DFT results

With DFT-PBEsol, we obtain for the band of the Si-O stretch of OH bonded to Si (mixed with the antisymmetric Si-O stretch of OH bonded to Si; bend of OH bonded to Si; the higher in wavenumber of 2 such; one mode per cell) on amorphous SiO2 with 4.1 OH per nm² (1.5 nm² cell) (remark: such values missed their lab check in r2SCAN+rVV10; one small patch, and a learned potential made the glass) an ω_harm of 1059 cm^-1.